DFT results

SOGGA run on plutonium trichloride (PuCl₃), substitutional tellurium on the chlorine site (2-fold site) in a sheet, substitution level 1/24 finished: vacuum work function = 5.34 eV